Calculated properties

With ωB97M-V//ωB97X-D3(BJ), we obtain for the reaction MoHCl(g) + e⁻ → MoCl⁺(g) + H⁻(g) + e⁻ (remark: not checked against measurements) a thermochemical threshold energy at 0 K of 9.70 eV.
With transition-state theory on ωB97M-V//r2SCAN+rVV10, we obtain for triethylaluminium adsorbed on methylated amorphous SiO2 (a model of SiOCH), with 2.8 Si-CH3 and 1.4 OH per nm² (1.45 nm² cell, gas at 10 Pa) (remark: not checked against measurements; one patch of a glass that a learned potential made; the slab may have a lower form) a log10 of the equilibrium fractional coverage by the intact molecule, ignoring reactions (250 °C) of -5.0.
Calculations on an orthorhombic (Pca2_1) Hf0.5Zr0.5O2(001) ferroelectric capacitor with Mo(110) electrodes at zero bias (8 cation planes thick, ordered alloy, bcc Mo strained to fit the film, abrupt single-domain model, polarization counted from cubic fluorite, with Nb in place of all the outermost cations and 1/2 O added for each outermost cation at its top interface, polarized away from the top interface, at the interface that the polarization points toward) with r2SCAN+rVV10 (remark: not checked against measurements; the film reconstructed here) yield a distance from the film's outermost cations to the electrode's first plane of 2.59 Å, a buckling of the electrode's first plane of 0.30 Å, a Bader charge of the nearer half of the electrode of 0.47 e/nm², a mean Bader charge of the film's outermost O of -1.26 e and a greatest height of the film's O beyond its outermost cations of 1.11 Å.
Calculations on B1 HfN with r2SCAN + spin-orbit coupling (remark: not checked against measurements) yield a Fermi surface area summed over both spins of 45.3 Å⁻², a mean Fermi velocity of 11.7 ×10⁵ m/s and a density of states at the Fermi level of 0.296 states/(eV atom).
With LAK on r2SCAN geometries, we obtain for ZnO (hexagonal, P63mc) with 6.25% Mo occupancy on the Zn site (2.6×10²¹ cm⁻³) (non-SOC calculation, ordered array of neutral impurities, host at its undoped r2SCAN lattice constants) (remark: not checked against measurements) a Fermi level above the conduction band edge (undoped host with as many electrons in jellium) of 1.746 eV.
With optB88-vdW//rev-vdW-DF2, we obtain for CH3C(CH3)OH(a) → CH3C(CH2)OH(a) + H(a) on the Ru(0001) facet (remark: not checked against measurements) a reaction energy (each species adsorbed separately) of -0.37 eV.
With r²SCAN, we obtain for an O atom (bonded to 3 Ga; 3.29 Å from the defect) (the higher in coupling of 2 such) at interstitial H (charge -1; as a hydroxyl; nearest metals Ga at 2.2 Å, Ga at 2.7 Å, Ga at 3.0 Å, Ga at 3.2 Å and Ga at 3.3 Å) in amorphous Ga2O3 (remark: such values missed their lab check; a learned potential made the glass; metals trap two of the electrons, and in HSE06 such forms are almost never as stable as charge +1; includes a lasting rearrangement of the glass) a quadrupole coupling C_Q of ¹⁷O of 6.62 MHz and a field-gradient asymmetry η of 0.36.
Calculations on ring-closed C(CCH3)CCHCHCH adsorbed on the silicon-terminated (111) face of NiSi2 with rev-vdW-DF2 (remark: this method missed its lab check) yield a formation energy (against CH4(g) and H2(g)) of 7.66 eV.
Calculations on interstitial B atom at the (211) twin interface of MoSi2 (C11b) (solute concentration at the boundary of 1 atom/0.85 nm²) with GGA-PBEsol (remark: not checked against measurements) yield a segregation energy from an interstitial site in bulk MoSi2 (negative if bound) (most stable site) of -1.27 eV.
Calculations on the dissociation of SbO⁺ into Sb and O⁺ in the gas phase with ωB97M-V//ωB97X-D3(BJ) (remark: not checked against measurements) yield a dissociation energy at 0 K of 9.76 eV.
Calculations on the Al vacancy on the Al/Rh-terminated (110) surface of CsCl-type RhAl (ideal, unreconstructed surface) with GGA-PBEsol (remark: the same calculation in r2SCAN missed its lab check on pure metals' adatoms) yield a migration barrier (along [001]) of 1.20 eV and an activation energy of diffusion, formation plus migration (along [001], stoichiometric crystal at 300 °C) of 3.16 eV.
Calculations on the gas-phase dissociation Si2H5(NiPr2)⁻ → SiH3SiHN(CH(CH3)2)2 + H⁻ (parent molecule: (diisopropylamino)disilane) with ωB97M-V//ωB97X-D3(BJ) (remark: not checked against measurements; the ion is at best metastable) yield a dissociation energy at 0 K of 2.23 eV.
Calculations on Ni on C's site in C (Fd-3m) (charge -1, 3 unpaired electrons, no free-carrier scattering) with PBEsol (partly with r2SCAN force constants) + T-matrix and Boltzmann transport (remark: the same calculation in r2SCAN missed its lab check on dopants that give free carriers; leaves out scattering by the defect's spin or reorientation; from a small supercell, whose images affect the defect strongly) yield a lattice thermal conductivity at 300 K (1e17 defects/cm³) of 2290 W/(m K), a lattice thermal conductivity at 300 K (1e18 defects/cm³) of 2150 W/(m K), a lattice thermal conductivity at 300 K (1e19 defects/cm³) of 1560 W/(m K) and a lattice thermal conductivity at 300 K (1e20 defects/cm³) of 612 W/(m K).
With r²SCAN, we obtain for a C DB backed by three Si atoms near the interface of SiO2 with the polar faces of 4H-SiC, interface model 2 (0.9 Å deep in 4H-SiC, interface 2, C-face (000-1) 4H-SiC/SiO2) (remark: one site in one model; the same calculation in HSE06 failed its lab check) a transition level above valence band of 4H-SiC (0/-1) of 1.32 eV.
With r2SCAN+rVV10, we obtain for HfO2 in the orthorhombic Pbcn structure with 6.25% La and 3.12% W substitution on the cation sublattice (no applied stress, one SQS realization with cell contents Hf29La2WO64) a volume per cation site of 36.56 Å³.
Calculations on the electron-attachment-induced fragmentation of vapor-phase IF2 into IF⁻ and neutral F with PBE0-D3(BJ)//ωB97X-D3(BJ) (remark: not checked against measurements) yield a thermochemical threshold energy at 0 K of -0.09 eV.
Calculations on the reaction Ti(CH3CH(CH3)O)4(NH3)* → Ti(CH3CH(CH3)O)3(NH3)* + CH3CH(CH3)O* on N/Ti-terminated TiN(100) with harmonic transition-state theory on optB88-vdW//rev-vdW-DF2 (remark: the same calculation in rev-vdW-DF2 missed its lab check on barriers) yield a log10 of the forward rate constant in s⁻¹ (200 °C) of 1.7, a log10 of the forward rate constant in s⁻¹ (300 °C) of 3.6 and a log10 of the forward rate constant in s⁻¹ (400 °C) of 4.9.
With ωB97M-V/SMD//B3LYP-D4, we obtain for the aqueous reaction Si(NH2)2F-NHSiH3 + F⁻ (Si–N cleavage, SiN_x cluster model) (microsolvated by 2 extra waters, 1 mol/L etchant, associative route) (remark: this method missed its lab check) a Gibbs energy of the reactant complex relative to the separated reactants (25 °C) of 24.4 kJ/mol, a Gibbs energy of the first transition state relative to the separated reactants (Si-O forms and H transfer, 25 °C) of 71.4 kJ/mol, a Gibbs energy of the first intermediate relative to the separated reactants (adduct, 25 °C) of 38.0 kJ/mol, a Gibbs energy of the second transition state relative to the separated reactants (2 H transfers, 25 °C) of 48.6 kJ/mol, a Gibbs energy of the second intermediate relative to the separated reactants (adduct, 25 °C) of -10.3 kJ/mol and a Gibbs energy of the third transition state relative to the separated reactants (Si-F forms, 25 °C) of 52.9 kJ/mol.
Calculations on a complex of a N atom occupying an O lattice site and an Al vacancy in sapphire (Al2O3) (charge +4, C1 symmetry, local vibrational mode: the 3rd highest of 3, mainly a stretch of O-N) with r²SCAN (remark: its lab check passed, but had no case like this) yield an isotope shift of the harmonic wavenumber (¹⁵N in place of ¹⁴N at the defect's N) of -5.0 cm-1.
With transition-state theory on r2SCAN+rVV10, we obtain for the etch step (*Si)(*SiH)SiCl2 + HCl(g) → (*Si)SiCl3 + *SiH2 (HCl breaking the Si-Si chain bond; once the site has reacted with 1 HCl) on Si(110):H (1 H per top Si) (computational cell spanning 1.25 nm² in the surface plane) (remark: this method missed its lab check on barriers) a log10 of the rate of crossing the barrier in s⁻¹ (from the gas at 1 Torr, per free site, 25 °C) of -20.6, a log10 of the rate of crossing the barrier in s⁻¹ (from the gas at 1 Torr, per free site, 250 °C) of -10.6, a log10 of the rate of crossing the barrier in s⁻¹ (from the gas at 1 Torr, per free site, 600 °C) of -5.2, a log10 of the rate constant of crossing the barrier in s⁻¹ (from the adsorbed state, 25 °C) of -14.3 and a log10 of the rate constant of crossing the barrier in s⁻¹ (from the adsorbed state, 250 °C) of -3.3.
With binary-encounter-Bethe (BEB) theory on Hartree-Fock orbitals with an ωB97M-V threshold, we obtain for gaseous BH2(CO) (name: carbonyldihydridoboron) (remark: not checked against measurements) a peak total electron-impact ionization cross section of 5.15 Å² and an electron energy at the peak of the ionization cross section of 82 eV.
With HSE06 on r2SCAN geometries, we obtain for an In atom (neighbours O at 2.16, 2.16, 2.17 and 2.17 Å; nearest metal In at 3.14 Å; 1.96 Å from the defect) with the most spin in its sphere at an O vacancy (charge +1; the missing O was bonded to 3 In; nearest metals In at 2.0 Å, In at 2.1 Å, In at 2.5 Å, In at 3.4 Å and In at 3.7 Å) in amorphous In2O3 (a-In2O3) (remark: not checked against measurements; a learned potential made the glass; this method's Ga and In couplings were 30 to 70% too small in two measured radicals; the isotropic part lacks core polarization; this form is never the stable one in HSE06) an isotropic ¹¹⁵In hyperfine coupling of 2079 MHz, a principal ¹¹⁵In hyperfine value (smallest in size) of 2007 MHz, a principal ¹¹⁵In hyperfine value (middle in size) of 2009 MHz and a principal ¹¹⁵In hyperfine value (largest in size) of 2220 MHz.
Calculations on H + GeH4 → H2 + GeH3 (abstraction, gas phase) with ωB97M-V//ωB97X-D3(BJ) yield a reaction enthalpy at 298 K of -76.4 kJ/mol, a Gibbs energy of reaction at 100 °C and 1 bar of -87.1 kJ/mol, a Gibbs energy of reaction at 200 °C and 1 bar of -90.1 kJ/mol, a Gibbs energy of reaction at 300 °C and 1 bar of -93.0 kJ/mol and a Gibbs energy of reaction at 400 °C and 1 bar of -95.9 kJ/mol.
With rev-vdW-DF2//r2SCAN+rVV10, we obtain for the reaction GeH4(g) → GeH3* + H* (dissociative adsorption; GeH3 goes to the Ga rest atom and H to the Ga adatom) at an adatom and the nearest rest atom (bare Ga and bare Ga) on bare GaN(0001)-2×2 surface with Ga adatoms (cell cross-section 1.05 nm² parallel to the surface) (remark: r2SCAN+rVV10 missed its lab check on barriers) an activation barrier (from the adsorbed state) of 0.54 eV, a transition-state energy (relative to the separated reactants) of 0.10 eV, a reverse barrier of 1.60 eV and an overall barrier (largest rise from any state to a later one) of 0.54 eV.